- MgZn2Te3 (Cmc2_1, orthorhombic): r2SCANh (remark: doubtful: it includes the strain energy of another functional's geometry) excess enthalpy over a mechanical mixture of P63mc ZnTe and P63mc MgTe 9.497 meV per atom